Computed values

Crystal & Space group & Method & H adsorption energy (HSE06+D4) [eV] & S adsorption energy (HSE06+D4) [eV] & HSE06-D4 adsorption energy of H relative to that of S [eV] \\
\hline
Pd$_{13}$S$_2$(001) & #2 & the study of adsorption in HSE06+D4 (starting from r2SCAN's structures) & -0.80 & -1.73 & 0.93 \\